{"compound": "Cd5STe4", "space_group": "Imm2", "system": "(100) surface, 4.5 Å film", "method": "PBEsol", "electron affinity χ [eV]": 3.5}
{"compound": "Ni5Pt (1 1 0) surface", "space_group": "P4/mmm", "system": "5.5-Å-thick slab", "method": "r2SCAN+rVV10", "remark": "doubtful: it includes the strain energy of another functional's geometry", "surface formation energy [J/m²]": 2.7}
{"compound": "ScYCS", "space_group": "R3m", "method": "EV93", "D(E) averaged from about 0.2 eV below to about 0.2 eV above E_F [states/eV per atom]": 0.031}
{"compound": "Ca4LaSe5", "space_group": "I4/mmm", "system": "(110) surface, 8.9 Å film", "method": "HSE06", "calculated E_g [eV]": 0.0}
{"compound": "PdPtF8", "space_group": "Imm2", "method": "PBEsol", "formation enthalpy [eV/atom]": -1.2}
{"compound": "GaPtMg2O6", "space_group": "R3", "system": "neutral vacant O site (Va_O) (site 2 of 2), 40-atom supercell", "method": "HSE06", "remark": "doubtful: the run may have ended in a false, metastable or unconverged electronic or spin state", "D(E) averaged from about 0.4 eV below to about 0.4 eV above E_F [states/eV per atom]": 0.287}
{"compound": "Pt2W", "system": "(010) slab, ~8 Å thick, outermost Pt replaced by Pd", "method": "MS0", "electron work function [eV]": 4.8}
{"compound": "Ga3InPSb3 (0 1 0) surface", "space_group": "P1", "system": "10.7-Å-thick slab", "method": "SCAN+rVV10", "ionisation energy [eV]": 4.8}
{"compound": "HgMg2Se3", "space_group": "Cc", "system": "substitutional Tl impurity at the Hg site (Tl_Hg), substitution level 1/6", "method": "HSE06", "remark": "doubtful", "total spin moment per cell [μ_B]": 1}
{"compound": "NbTaSnO6 (0 1 0) surface", "space_group": "Cm", "system": "7.7-Å-thick slab", "method": "LDA", "electron affinity χ [eV]": 4.0}
{"compound": "Ir4InSe8", "space_group": "F-43m", "method": "PET-MAD-S 1.6 (machine-learned potential)", "polycrystalline shear modulus in the Voigt-Reuss-Hill approximation [GPa]": 26.01, "Hill-averaged Young's modulus [GPa]": 67.76, "C11 [GPa]": 82.05, "C12 [GPa]": 44.75, "C44 [GPa]": 32.51, "Poisson's ratio (Voigt–Reuss–Hill average)": 0.302}
{"compound": "NiCoSi (0 0 1) surface", "space_group": "Pnma", "system": "14.0-Å-thick slab", "method": "PBEsol", "electron work function [eV]": 4.8}
{"compound": "Mg6AuBi2", "space_group": "P-62m", "system": "neutral Mg vacancy (10-fold site), 27-atom cell", "method": "HSE06", "D(E) averaged from about 0.4 eV below to about 0.4 eV above E_F [states/eV per atom]": 0.309}
{"compound": "CuPdBaSb2", "space_group": "P4/nmm", "method": "LDA", "remark": "doubtful", "D(E) averaged from about 0.2 eV below to about 0.2 eV above E_F [states/eV per atom]": 0.363}
{"compound": "In2Cu2Ni2TiHf", "space_group": "P-4m2", "system": "neutral Ti-on-Hf antisite defect (Ti_Hf), 32-atom supercell", "method": "r2SCAN+rVV10", "D(E) averaged from about 0.4 eV below to about 0.4 eV above E_F [states/eV per atom]": 0.468}
{"compound": "Sr4CaS5", "space_group": "I4/mmm", "system": "neutral S vacancy (next to 1 Ca and 5 Sr), 30-atom cell", "method": "PBEsol", "remark": "doubtful", "total spin moment per cell [μ_B]": 0.262, "largest local magnetic moment (spin contribution) [μ_B]": 0.011}